At the HSE level, a Ge dangling bond (backed by two Ge and one O) near the interface of GeO2 on Ge(001) (0.9 Å into the Ge from interface 1, total charge 0, reaction: Ge-H + HCl → Ge-Cl + H2) (remark: one path at one site in one model; not checked against measurements) shows a reaction energy ΔE$_{r}$ with non-interacting reactants and non-interacting products of 0.34 eV. According to HSE, the Al_Ta substitution in the TiN(001)/amorphous Ta$_{2}$O$_{5}$/TiN(001) sandwich containing 5.2 extra O per nm² (2.8 Å from the electrode's outer plane at interface 1, at a site bonded to 1 N + 6 O, 8.6×10¹³ per cm²) (remark: one site in one model) has an electron transfer to the electrode from the defect (QTAIM/Bader), number of electrons of -0.71 and a net atomic charge of Al from Bader analysis of 2.59 e. According to r2SCAN-D4//ωB97X-D3(BJ), the reactant complex of the gas-phase protolysis Al(C2H5)(CH3O)2 + CH3OH → Al(CH3O)3 + C2H6 (singlet) (remark: not checked against measurements) has a ΔH_298 with respect to the isolated reactants of -91.7 kJ mol⁻¹. According to r2SCAN+rVV10, a regular Si-O bond near the interface of nitrided SiO2 on Si(001) (0.9 Å into the amorphous SiO2 from interface 1, total charge 0, reaction: among the atoms of Si-O + HF, a step that breaks F-H and forms Si-F and O-H) (remark: one path at one site in one model; not checked against measurements) has an energy difference between final and initial states, E$_{f}$ − E$_{i}$ of 1.00 eV.